DFT results

compound; space group; case; method; calculated band-gap energy [eV]
MgSnN2; -; (100) film, about 9 Å thick ({10-10} on the underlying hexagonal axes); HSE06; 1.15
Ta2VSi2; P4/mbm; (100) surface, 6.4 Å film; PBEsol; 0.00
Al5Co2Ta; P2/m; -; HSE06; 0.00
Ti2ScLaO6; R3; -; OFR2; 0.00